{"formula": "MnGaGe", "sg": "P4/nmm", "case": "Zr-on-Mn substitution (Zr_Mn), 1 out of 8", "xc": "r²SCAN", "lattice constant a [Å]": 4.054, "lattice constant c [Å]": 6.018, "mean distance from the doped site to its 12 nearest neighbours [Å]": 2.820, "change in volume per atom [%]": 3.376}